According to DFT-r2SCAN, TiO2 (space group No. 60) has a nearest neighbours (Ti–O) of 1.86 Å.